First-principles data

| Formula | Symmetry | Method | Hole effective mass mh* harmonically averaged over directions [m_e] |
|---|---|---|---|
| RuSn4P4 | #1 | DFT (LDA) | 0.948 |